compound  symmetry  method  remark  elastic constant C11 [GPa]  elastic constant C12 [GPa]  elastic constant C44 [GPa]
RhPtAgAl  #216  HSE06  doubtful: the cell is unstable against strain in DFT  157.1  197.4  19.85